Calculated properties

* (10-10)-oriented trigonal BaV2CoO8 surface (No. 147), 13.4 Å thick: r²SCAN (remark: doubtful: the reference from which the result counts may be unsound) γ_surf 0.31 J/m^2